{"compound": "amorphous MoO3 with 4.1 OH per nm² (a model of molybdenum's native oxide)", "system": "reaction O-[C3H9Si]* + HfCl4 → O-HfCl3* + [C3H9Si]Cl at a full inhibitor layer of (dimethylamino)trimethylsilane (bound by SiMe3(NMe2) + H* → SiC3H9* + C2H7N; 2.7 per nm²), 1.46 nm² cell", "method": "HSE06-D3(BJ)//r2SCAN+rVV10", "remark": "not checked against measurements; an unconfirmed saddle; one patch of a glass that a learned potential made", "transition-state energy relative to the separated reactants [eV]": 0.70, "activation barrier from the adsorbed state [eV]": 1.64}
{"compound": "La replacing Al at the 180° (10-10) DW in wurtzite-phase AlN", "system": "inversion boundary IDB* with zigzag structure, defect with q = 0, periodic wall area 93 Å² per defect", "method": "r2SCAN+rVV10", "remark": "not checked against measurements; a deeper place may be missing", "defect binding energy at the domain wall, where positive values favour binding [eV]": 0.054}
{"compound": "parallel-plate capacitor of wurtzite-type Al₀.₆₇Sc₀.₃₃N(0001) with both Al(111) plates grounded", "system": "8 cation planes thick, ordered alloy with zigzag chains of the rarer cation, fcc Al strained to fit the film, abrupt single-domain model, with 1/3 O added for each outermost cation at its top interface, at the bottom electrode", "method": "PBEsol with a finer k-mesh on r2SCAN+rVV10 geometries", "remark": "the same calculation in r2SCAN+rVV10 missed its lab check; an electrode reconstructed; includes any change in the interface's bonding", "change in electron barrier height on polarisation reversal (pointing away from the electrode minus towards it) [eV]": -0.08}
{"compound": "CdSe", "space_group": "P63mc", "system": "Fe on Cd's site at the I2 stacking fault on (0001), charge +1", "method": "DFT-r2SCAN", "iron Bader net charge at the nearest site to the fault plane [e]": 1.14, "distance between iron and its closest atom, for Fe on the site nearest the fault plane [angstrom]": 2.434, "Bader charge of Fe far from the fault [e]": 1.14, "nearest-neighbor distance of Fe far from the fault [angstrom]": 2.43}
{"compound": "α-quartz SiO₂", "space_group": "P3₂21", "system": "Pd-on-Si substitution, spin magnetic moments of 1 and 0 μB in charge states -1 and -2, respectively, metastable in charge state -1", "method": "DFT-r2SCAN", "remark": "a lower state was found; such energies were too low in their lab check", "vertical photoluminescence energy for electron capture at charge -1 [eV]": 1.19, "E_abs for electron photoemission to the conduction band from q = -2 (vertical) [eV]": 3.45, "vertical photoluminescence energy for hole capture at charge -2 [eV]": 3.16, "vertical absorption energy for exciting a valence band electron to the defect at charge -1 [eV]": 5.42}
{"compound": "gas-phase dissociative electron attachment e⁻ + CuCp(py) → Cu(py)⁻ (as loosely held pieces) + Cp", "system": "py: pyridine", "method": "ωB97M-V//ωB97X-D3(BJ)", "remark": "not checked against measurements", "thermochemical threshold at 0 K [eV]": 2.47}
{"compound": "SnO2 (P42/mnm) with Bi on 2.08% of the Sn sites (5.7×10²⁰ cm⁻³)", "system": "periodic array of neutral dopants, at the undoped r2SCAN lattice, no spin-orbit coupling", "method": "TASK on r2SCAN geometries", "remark": "not checked against measurements; one dopant per cell can't show mixed charge states", "host-band free-carrier density normalised to the dopant density": 0.00}
{"compound": "bixbyite In₂O₃", "system": "complex formed by the O self-interstitial and the O self-interstitial, charge +1, spin 1/2, about C1 symmetry, nucleus: O with 1 O at 1.46 Å and 2 In at 2.08 to 2.24 Å, part of the defect, 2.64 Å from the atom with the most spin", "method": "r2SCAN on HSE06 geometries", "remark": "in a test radical the isotropic part was over 25% off the all-electron value", "isotropic ¹⁷O HFCC [MHz]": -5.18, "electron–nuclear dipolar coupling constant T for ¹⁷O (A∥ = A_iso + 2T) [MHz]": -10.6}
{"compound": "Hf3Sb", "space_group": "I-4", "system": "r2SCAN structure", "method": "LAK", "resistivity–mean free path product for transport along a, constant-λ approximation [×10⁻¹⁶ Ω m²]": 61.9, "ρ₀λ product along c (constant mean free path approximation) [×10⁻¹⁶ Ω m²]": 29.1, "ρ×λ figure of merit (constant mean free path, from the isotropic average of the conductivity tensor) [×10⁻¹⁶ Ω m²]": 45.0}
{"compound": "the aqueous equilibrium [Ni(NH3)3(H2O)3]²⁺ ⇌ [Ni(NH3)3(OH)(H2O)2]⁺ + H⁺", "method": "PBE0-D3(BJ)/SMD//B3LYP-D4 with 12 explicit outer waters", "remark": "the same calculation in ωB97M-V/SMD missed its lab check; the method's mean absolute error on like measurements is 2.2 log units", "acid dissociation constant (pKa) at 25 °C": 8.1}
{"compound": "a shorted capacitor of tetragonal (P4mm) PbTiO3 (001) between SrO-ended SrRuO3(001) electrodes", "system": "17 cation planes thick, ending in TiO2, at -2% biaxial strain, cubic perovskite SrRuO3 strained to fit the film, abrupt single-domain model, planes counted from the interface that the polarization points away from", "method": "r2SCAN+rVV10", "remark": "not checked against measurements", "out-of-plane polar off-centering of cations relative to anions in cation plane 13 [angstrom]": 0.30, "out-of-plane polar off-centering of cations relative to anions in cation plane 14 [angstrom]": 0.34, "out-of-plane polar off-centering of cations relative to anions in cation plane 15 [angstrom]": 0.29, "out-of-plane polar off-centering of cations relative to anions in cation plane 16 [angstrom]": 0.32, "out-of-plane polar off-centering of cations relative to anions in cation plane 17 [angstrom]": 0.24}
{"compound": "WSi2", "space_group": "I4/mmm", "system": "C11b structure, in tension along [110], other stresses relaxed", "method": "DFT-PBEsol", "remark": "past the first instability in r2SCAN", "true stress σ at a tensile strain of 12.5% [GPa]": 36.8, "true stress σ at a tensile strain of 15% [GPa]": 39.9, "true stress σ at a tensile strain of 17.5% [GPa]": 42.0, "true stress σ at a tensile strain of 20% [GPa]": 43.3, "true stress σ at a tensile strain of 22.5% [GPa]": 43.8, "true stress σ at a tensile strain of 25% [GPa]": 43.7}